Simulation summary

r2SCAN gives ZnRhFe$_2$Mn$_2$ in P4/nmm, no. 129 a magnetization M of 0.00 Bohr magnetons per atom. r2SCAN gives Fe$_2$Sr$_5$O$_9$ in I4/mmm, no. 139 an E$_f$ of -2.56 eV/atom. r2SCAN gives FeMnSe$_2$ in I$\bar{4}$2d, no. 122 a theoretical density of 4.72 g cm⁻³, a signed distance to the hull of all other phases (positive above) of 62 meV atom⁻¹ and a crystal binding energy relative to isolated atoms of 3.85 eV/atom. HSEsol gives Cd$_2$BaSb$_2$ in P$\bar{3}$m1, no. 164 a calculated band gap of 0.51 eV.